Simulation summary

Nb1 Sn1 (P2_13) / PBEsol / volume 19.7 Å³ per atom